First-principles data

r2SCAN+rVV10//rev-vdW-DF2 run on AlCl₃ on the Al/Ni-terminated (110) surface of NiAl at an initial CH₂CHCH₂ coverage of 3.2 nm⁻², periodic surface cell of 0.94 square nanometres (remark: the same calculation in rev-vdW-DF2 missed its lab check on clean surfaces) finished: surface binding energy of the adsorbate, Eb (negative if bound) = -2.18 eV, shift in adsorption energy vs. the clean surface (positive if weaker) = -0.36 eV
RPBE//rev-vdW-DF2 run on SiH3CH3 adsorbed on Ni-terminated δ-Ni2Si(100) (axes b < a < c) precovered with 22.9 Ni per nm², periodic surface cell of 1.05 square nanometres (remark: the same calculation in rev-vdW-DF2 missed its lab check on clean surfaces; an adsorbed state may be short-lived; it may split as it lands) finished: surface binding energy of the adsorbate, Eb (negative if bound) = -0.98 eV, shift in adsorption energy vs. the clean surface (positive if weaker) = 0.06 eV
rev-vdW-DF2 run on Al(CH3CH(CH2)CH3)I2 adsorbed on Al/Cu-terminated θ-CuAl2(101) (remark: this method missed its lab check; some starts fell apart, so it may be short-lived) finished: surface binding energy of the adsorbate, Eb (negative if bound) = -1.93 eV, formation energy referenced to solid Al and gas-phase CH₄, HI and H₂ = -1.33 eV
r2SCAN+rVV10 run on CF₄/Ge(100)-(2×1)-H (one H bonded to each dimer atom), non-dissociative adsorption, θ = 0.78 nm⁻² (remark: not checked against measurements) finished: adsorption energy, negative when adsorption is favourable = -0.19 eV
r2SCAN+rVV10//rev-vdW-DF2 run on SiBr₂I₂ on ZrSi₂(021) (axes c < a < b), Si termination (remark: the same calculation in rev-vdW-DF2 missed its lab check; some starts fell apart, so it may be short-lived) finished: surface binding energy of the adsorbate, Eb (negative if bound) = -0.74 eV, energy of formation from HBr(g), SiH₄(g), HI(g) and H₂(g) = -3.67 eV
rev-vdW-DF2 run on RuO₄ on RuAl(100) with Al termination and an H precoverage of 16.7 per nm², periodic surface cell of 1.07 square nanometres (remark: this method missed its lab check on clean surfaces; the surface itself rearranges; the layer rearranges into a higher form than its reference, and a lower one may exist) finished: surface binding energy of the adsorbate, Eb (negative if bound) = -7.34 eV, shift in adsorption energy vs. the clean surface (positive if weaker) = 0.53 eV
RPBE-D3//r2SCAN+rVV10 run on SiHMe3 adsorbed on bare GaAs(110), non-dissociative adsorption, θ = 0.74 nm⁻² (remark: the same calculation in r2SCAN+rVV10 missed its lab check) finished: adsorption energy, negative when adsorption is favourable = -0.56 eV
optB88-vdW//rev-vdW-DF2 run on CF₄ adsorbed on the Ir(100) surface (remark: the same calculation in rev-vdW-DF2 missed its lab check) finished: surface binding energy of the adsorbate, Eb (negative if bound) = -0.22 eV, formation energy E_f with respect to gaseous HF, CH₄ and H₂ = 2.23 eV